Calculated properties

According to optB88-vdW//r2SCAN+rVV10, the reaction [C6H5N]H* + Hf(NMe2)4 → [C6H5N]Hf(NMe2)3* + HNMe2 (Hf(NMe2)4 = tetrakis(dimethylamido)hafnium) at a full inhibitor layer of aniline (bound by aniline → C6H6N* + ½ H2; 4.0 per nm²) on Ru(0001) surface covered by a quarter monolayer of oxygen on hcp sites in a (2×2) pattern (surface cell area 1.76 nm²) (remark: not checked against measurements; from a constrained structure, not a true saddle) has a transition-state energy (relative to the separated reactants) of 3.34 eV and an activation barrier (from the adsorbed state) of 4.22 eV. According to r2SCAN+rVV10, the reaction TiI4 → TiI3* + I* at a full inhibitor layer of aniline (bound by aniline → C6H6N* + ½ H2; 4.5 per nm²), less one molecule per cell, on bare TiN(100) (1.78 nm² cell) (remark: not checked against measurements; the top may be a constrained point on the way into the layer) has a transition-state energy (relative to the separated reactants) of -0.10 eV and a shift of the transition-state energy by the inhibitor (inhibited less uninhibited surface, each at its best site) of 3.64 eV.